DFT results

## Ba3Hf2VO9 [No. 164], Hf_i^{0}, 30-atom supercell
LDA results
remark: doubtful
average DOS within approximately ±0.4 eV of the Fermi level: 0.217 states/eV per atom

## CuGa4AlO8 [F-43m], neutral O vacancy (next to 1 Al and 3 Ga), 28-atom cell
r²SCAN results
average DOS within approximately ±0.4 eV of the Fermi level: 0.201 states/eV per atom

## BaCoGa4 [No. 51]
OFR2 results
average DOS within approximately ±0.4 eV of the Fermi level: 0.480 states/eV per atom

## Ti2CrCo [Fm-3m]
r²SCAN results
remark: doubtful
average DOS within approximately ±0.4 eV of the Fermi level: 0.977 states/eV per atom
DOS spin polarization near EF: -34.76 %
maximum site-projected spin moment: 2.258 Bohr magnetons

## Sc2CoPt3Si4 [No. 115]
GGA-PBEsol results
average DOS within approximately ±0.4 eV of the Fermi level: 0.494 states/eV per atom

## Ta3NbNi16Al4 [No. 215]
HSE results
average DOS within approximately ±0.4 eV of the Fermi level: 0.567 states/eV per atom

## PtGaSi [No. 216], Sb_Si, site fraction 1/8
GGA-PBEsol results
average DOS within approximately ±0.4 eV of the Fermi level: 0.292 states/eV per atom

## MgSc2Au [P4/mmm]
r²SCAN results
average DOS within approximately ±0.4 eV of the Fermi level: 0.595 states/eV per atom

## fluorite-type CoSi2, Ge_Co, site fraction 1/8
HSE03 results
average DOS within approximately ±0.4 eV of the Fermi level: 0.171 states/eV per atom

## Ti2VAu [No. 131], neutral antisite vanadium on the Ti sublattice, 32-atom supercell
r²SCAN results
average DOS within approximately ±0.4 eV of the Fermi level: 0.988 states/eV per atom

## Fe11Si5 [No. 221], Os_Fe (next to 3 Fe and 5 Si), site fraction 1/22
r²SCAN results
remark: doubtful
average DOS within approximately ±0.4 eV of the Fermi level: 0.653 states/eV per atom
DOS spin polarization near EF: -34.66 %
total spin moment ms of the cell: 38.84 Bohr magnetons
maximum site-projected spin moment: 2.784 Bohr magnetons

## CaPdIn5 [No. 123], V_In^{0} (12-fold site), 28-atom supercell
r²SCAN results
average DOS within approximately ±0.4 eV of the Fermi level: 0.363 states/eV per atom

## AgSbTe2 [No. 164], V_Te^{0} (next to 6 Sb), 36-atom supercell
BEEF-vdW results
remark: doubtful: the cells may differ in a second way, such as a distortion that only some of them made, so their differences needn't come from the stated change
average DOS within approximately ±0.4 eV of the Fermi level: 0.398 states/eV per atom

## Ta3In [Pm-3n]
HISS results
average DOS within approximately ±0.4 eV of the Fermi level: 0.994 states/eV per atom

## Ti2NbSi2 [No. 127], Nb_Ti^{0}, 30-atom supercell
HSE results
average DOS within approximately ±0.4 eV of the Fermi level: 0.336 states/eV per atom

## TaNbW4Mo2 [No. 115], Zr_W (site 1 of 3), dopant: Zr, 25%
rev-vdW-DF2 results
average DOS within approximately ±0.4 eV of the Fermi level: 0.734 states/eV per atom

## VW3Cr2B4 [No. 5]
r2SCAN+SOC results
average DOS within approximately ±0.4 eV of the Fermi level: 0.498 states/eV per atom

## Hf5NbN6 [P-6m2], C substituting for N (site 3 of 3), 1 in 24
SOGGA results
average DOS within approximately ±0.4 eV of the Fermi level: 0.260 states/eV per atom

## Y3Ir2Ga9 [No. 12]
HSE12 results
average DOS within approximately ±0.4 eV of the Fermi level: 0.183 states/eV per atom

## L12 Fe3Ga [No. 221], Ca_Ga, site fraction 1/8
AM05 results
average DOS within approximately ±0.4 eV of the Fermi level: 0.739 states/eV per atom
DOS spin polarization near EF: -40.34 %
total spin moment ms of the cell: 55.93 Bohr magnetons
maximum site-projected spin moment: 2.359 Bohr magnetons

## Cr3Rh4 [No. 12]
GAM results
average DOS within approximately ±0.4 eV of the Fermi level: 1.282 states/eV per atom

## Ni5AuCu2In4 [No. 156], Ag_Cu (next to 3 Au, 5 In and 6 Ni), site fraction 1/6
HSE results
average DOS within approximately ±0.4 eV of the Fermi level: 0.354 states/eV per atom

## BaCuZnAl [No. 160], V_Cu^{0}, 32-atom supercell
r²SCAN results
average DOS within approximately ±0.4 eV of the Fermi level: 0.531 states/eV per atom

## Co2B [No. 140], Si_Co, dopant: Si, 25%
OFR2 results
average DOS within approximately ±0.4 eV of the Fermi level: 0.626 states/eV per atom
DOS spin polarization near EF: -20.19 %
total spin moment ms of the cell: 0.590 Bohr magnetons
maximum site-projected spin moment: 0.302 Bohr magnetons